Simulation summary

| compound | symmetry | functional | bulk modulus [GPa] |
|---|---|---|---|
| HfZr₃Se₄H₈ | R3m | GGA-PBEsol | 111 |